Simulation summary

TaNiAl₂(100) slab (space group I4̄m2), film thickness 7.6 Å by vdW-DF2 → density of states within about 0.2 eV of the Fermi level 0.826 states/eV per atom